formula  space group  method  remark  result
Cu₈Au₄Ga  Pmm2  r²SCAN  -  interband contribution to ε2 at 0.5 eV 164; interband contribution to ε2 at 0.75 eV 83; interband contribution to ε2 at 1 eV 38; interband contribution to ε2 at 1.25 eV 22; interband contribution to ε2 at 1.5 eV 13; interband contribution to ε2 at 2 eV 10
Ta₄CoP  I422  r²SCAN  -  position of the reflectivity dip 490 nm; reflectance at the dip 49 %
MgSc₂Hf₃N₆  C2/m  r²SCAN  -  reflectivity (450 nm) 12 %; reflectivity (550 nm) 3 %; reflectivity (633 nm) 59 %; reflectivity (650 nm) 66 %
Am(BF4)3  P63/m  HSE06  -  computed bandgap energy 3.7 eV
C6H9N3O2  P21  r2SCAN+rVV10  -  N 2p electron count per atom (filled states) 3.8; nitrogen 2p band centre (filled states only, valence band top at zero) -5.79 eV
CaNiAg  Imma  r²SCAN  -  magnitude of CQ(Ni) 9.65 MHz; highest NQR transition frequency for Ni 5.11 MHz; principal component of the electric field gradient at the silver site -12.6 ×10²¹ V/m²; EFG asymmetry (Ag) 0.07
Ca₃Mg₂In  P4/mmm  r²SCAN  -  ρλ along the worst axis 19.4 ×10⁻¹⁶ Ω m²
KNa₂Bi  Fm3̄m  r2SCAN+rVV10  -  average QTAIM atomic volume of K 23.6 Å^3; average QTAIM atomic volume of Na 11.4 Å^3; average QTAIM atomic volume of Bi 72.6 Å^3
Cs3NaSi4  Cmcm  r²SCAN  -  principal component of the electric field gradient at the sodium site -2.16 ×10²¹ V/m²; EFG asymmetry (Na) 0.08; magnitude of CQ(Na) 5.42 MHz; highest NQR transition frequency for Na 2.71 MHz
AgAu14Al  P4/mmm  r²SCAN  -  average QTAIM atomic volume of Ag 14.9 Å^3; average QTAIM atomic volume of Au 18.1 Å^3; average QTAIM atomic volume of Al 8.2 Å^3
CsCeGeSe₄  P2₁  HSE06  -  computed smallest direct band-gap energy Eg,dir 2.63 eV
CaGd₂B₁₀O₁₉  C2  HSE06  -  computed bandgap energy 7.3 eV
Sr₂Ca₄La  P3m1  r²SCAN  -  volume dependence of the magnetic moment, ∂ln m/∂ln V 0.01; bulk modulus −V(∂P/∂V) 16.6 GPa
half-Heusler CePdBi  -  r2SCAN+rVV10  -  energy above the convex hull 0.0 meV per atom; cohesion energy 4.78 eV/atom; density 9.51 g/cc; formation enthalpy with spin-orbit coupling -0.969 eV/atom
Rb₂Na₂ThS₄  C2/m  r2SCAN+rVV10 shifted to the HSE06 gap  -  refractive index (589 nm, 8° from c) 2.06; refractive index (589 nm, nearly ⊥ bc plane) 2.14; refractive index at 589 nm for light polarized along b 2.16
C6H6N2O4S  P21  r2SCAN+rVV10  -  bulk/shear modulus ratio 2.12; longitudinal speed of sound 3.80 km/s; shear sound velocity 2.05 km/s; average acoustic velocity 2.28 km/s; Debye temperature (ΘD) 315 K; minimum lattice thermal conductivity κ_min 0.94 W/(m K)
Mg5RhCu  Cmcm  r²SCAN  -  position of the reflectivity dip 540 nm; reflectance at the dip 59 %
LaAu₄Cd₂  I4/mmm  r²SCAN  -  density of states at the Fermi energy 0.41 per eV per atom
Ti4CuZnC2  P-6m2  r²SCAN  -  Ti-3d N(EF) per eV per Ti atom 0.81; Cu-3d N(EF) per eV per Cu atom 0.15; Zn-3d N(EF) per eV per Zn atom 0.012; C-2p N(EF) per eV per C atom 0.080
RbCeTa₂O₇  P4/mmm  r2SCAN+U shifted to the HSE06 gap  -  direct absorption onset at α = 1 μm⁻¹ 5.16 eV; computed blueshift of the absorption onset from the bandgap 2.35 eV; direct absorption onset at α = 10 μm⁻¹ 6.09 eV; α_dir(589 nm) 0.00 per μm; ideal solar cell efficiency for a 0.5 μm thick absorber with direct absorption only 2.8 %
SrNpVO₆  P312  r²SCAN  -  electron DOS effective mass 3.6 mₑ; effective density of states in the conduction band at 300 K 1.7e+20 cm^-3; gap to the next-higher conduction band in the same spin channel 0.10 eV; spin splitting between the conduction band edges 0.60 eV; valence-band hole effective mass 2.7 mₑ; valence-band density-of-states effective mass 1.6 mₑ
Pd₂Au₂Al  I4/mmm  r²SCAN  metallic, and in good metals electrons carry most of the heat  electronic thermal conductivity κe at 300 K estimated using the Wiedemann-Franz law 110 W/(m K); bulk/shear modulus ratio 4.15; longitudinal speed of sound 3.99 km/s; shear sound velocity 1.70 km/s; average acoustic velocity 1.93 km/s; Debye temperature (ΘD) 230 K; minimum lattice thermal conductivity κ_min 0.66 W/(m K)
Li₂Pd(SO₄)₂  P1̄  HSE06  -  computed smallest direct band-gap energy Eg,dir 3.68 eV; computed energy gap including spin-orbit interaction 3.64 eV
La₆SbTe₃S₂  C2/m  r2SCAN+rVV10  -  ΔEf -2.0 eV/atom